Simulation summary

In2AlGaS6 in R3 | RPBE (remark: doubtful: it includes the strain energy of another functional's geometry) | energy of mixing ΔE_mix (reference states: InGaS3 and InAlS3, both in space group R32): -0.404 meV atom⁻¹